Computed values

Ta5W4Ru [P4/mmm] by SevenNet-0 (machine-learned potential) → energy of formation -0.23 eV per atom
BiAsSe3 [R3m] by r²SCAN (remark: doubtful: it includes the strain energy of another functional's geometry) → energy of formation -0.22 eV per atom